Calculated properties

At the PET-OMAD-S+D3(BJ) (machine-learned potential) level, PbLiCsSe2 (0 1 0) (C2/m) (9.0 Å film) shows a surface energy of 0.40 J/m2. At the r2SCAN+D3(BJ) level, VTi3C2P2 (P3m1) shows a density of states within about 0.4 eV of the Fermi level of 0.430 states/eV per atom.